## cubic In$_7$AlAs$_8$ (space group P2$_1$3)
r²SCAN+rVV10 results
volume per atom: 27.4 Å^3/atom